Simulation summary

| Compound | Space group | Functional | Result |
|---|---|---|---|
| tetragonal ScAsSe | I4/mmm | DFT-HSE06 | elastic constant C44 39.67 GPa; Poisson's ratio (Hill average) 0.261; longitudinal speed of sound in a polycrystal 5.330 km/s; transverse speed of sound in a polycrystal 3.030 km/s; elastic Debye temperature 372.7 K |
| orthorhombic SrYAgS2Se | Cmcm | LMBJ | mean electron effective mass 0.91 electron masses |